According to RPBE//rev-vdW-DF2, the reaction Ir(MeCp)(cod)* → Ir(cod)* + (MeCp)* on Ir(111) precovered with 3.7 NH per nm² (1.61 nm² cell, cod: 1,5-cyclooctadiene) (remark: the layer has a lower arrangement that the search missed; the barrier may be too high, as the path starts above the reactants' lowest state; the search may have missed a lower arrangement of the layer; the saddle is mainly another motion than the bond's breaking; the reactant is unbound in this method, so this means little) has an energy barrier for the surface reaction from the adsorbed initial state of 1.92 eV.

At the rev-vdW-DF2 level, CH3(ads) → CH2(ads) + H(ads) on Al/Cu-terminated θ-CuAl2(101) (remark: this method missed its lab check) shows an energy barrier for the surface reaction from the adsorbed initial state of 1.35 eV.

According to r2SCAN+rVV10//rev-vdW-DF2, the reaction RuOF4* → RuF4* + O* on Ru(0001) precovered with 15.7 Zn per nm² (1.02 nm² cell) (remark: the same calculation in rev-vdW-DF2 missed its lab check on clean surfaces' barriers; an adsorbed state may be short-lived; the barrier may be far too high, as the path may not begin at the reactant's lowest pose) has an energy barrier for the surface reaction from the adsorbed initial state of 0.31 eV.

According to optB88-vdW//rev-vdW-DF2, H2O2* → OOH* + H* on Rh(111) at an hfac precoverage of 1.3 nm⁻² (1.57 nm² cell, hfac: hexafluoroacetylacetonate) (remark: the same calculation in rev-vdW-DF2 missed its lab check on clean surfaces' barriers; an adsorbed state may be short-lived; only an estimate, as no saddle converged; a reactant or product has no intact minimum) has an energy barrier for the surface reaction from the adsorbed initial state of 0.98 eV.

At the RPBE//rev-vdW-DF2 level, bond cleavage in CH3CH2OH* to yield CH3CH2O* and H* on Mo(110) with an acetylacetonate adlayer of 2.3 ligands nm⁻² (1.75 nm² cell, acac: acetylacetonate) (remark: the layer has a lower arrangement that the search missed; the barrier may be too high, as the path starts above the reactants' lowest state; the reactant is unbound in this method, so this means little) shows an energy barrier for the surface reaction from the adsorbed initial state of 0.76 eV.